Computed values

| Compound | Space group | Method | Result |
|---|---|---|---|
| rhombohedral cesium calcium indium chloride (CsCa2InCl6) | R3, #146 | MACE-MPA-0 (machine-learned potential) | shear modulus (VRH average) 9.55 GPa; E_VRH 25.10 GPa; single-crystal elastic constant C11 35.60 GPa; single-crystal elastic constant C12 18.61 GPa; single-crystal elastic constant C13 16.36 GPa; single-crystal elastic constant C33 29.58 GPa |
| monoclinic magnesium hafnium zirconium nitride (Mg2HfZrN4) | P2/m, #10 | PET-OMat-S (machine-learned potential) | shear modulus (VRH average) 123.7 GPa; E_VRH 300.5 GPa; Poisson's ratio (Voigt–Reuss–Hill average) 0.215; longitudinal wave velocity of the polycrystalline aggregate 7.094 km s⁻¹; transverse wave speed c_T in a polycrystalline solid 4.276 km s⁻¹; elastic Debye temperature θ_D 623.9 K |
| hexagonal Hf6Se5S | P-62m, #189 | PET-MAD-S 1.6 (machine-learned potential) | shear modulus (VRH average) 77.91 GPa; E_VRH 195.2 GPa; highest Gamma-point phonon wavenumber of the calculated cell 305.3 cm-1; mixing energy relative to HfSe and HfS in the P63/mmc structure 8.61 meV/atom; Poisson's ratio (Voigt–Reuss–Hill average) 0.253; longitudinal wave velocity of the polycrystalline aggregate 4.627 km s⁻¹ |
| triclinic Si3CO8 | P1, #1 | r2SCAN | shear modulus (VRH average) 26.84 GPa; E_VRH 70.60 GPa; highest Gamma-point phonon wavenumber of the calculated cell 1229 cm-1; mixing energy relative to SiO2 and CO2 in the P1 structure 45.02 meV/atom; Poisson's ratio (Voigt–Reuss–Hill average) 0.315; longitudinal wave velocity of the polycrystalline aggregate 6.694 km s⁻¹ |